RPA@r2SCAN gives Ge2TiSiO8 (Pmmm) a ΔHf of -2.43 eV atom⁻¹.
SevenNet-0 (machine-learned potential) predicts that Nb2Au3 (I4/mmm) has a ΔHf of -0.16 eV atom⁻¹.